Si₃N₄/GaN(11̄00), N atom (bonded to 3 Si at 1.75 to 1.79 Å; 4.7 Å into the amorphous Si3N4 from the interface) in a stack
functional: HSE06 hybrid DFT
remark: one small model of the interface
ground-state IAO charge of N: -1.08 e